Simulation summary

Ta substituting for Hf in HfZrO4 [P-4m2] (under +1.2% of biaxial strain in the (001) plane, 25% Ta) was studied in HSE06, where its calculated widest gap in the density of states around E_F equals 4.256 eV, its calculated energy gap between occupied and unoccupied states equals 0.679 eV, its M_tot per cell equals 1 μ_B and its largest local spin magnetic moment μ_spin equals 0.359 μ_B.

Within HSE06, Mg₄SSe₃ [Pmn2₁, No. 31] is found to have a calculated widest gap in the density of states around E_F of 3.820 eV and a calculated energy gap between occupied and unoccupied states of 3.820 eV.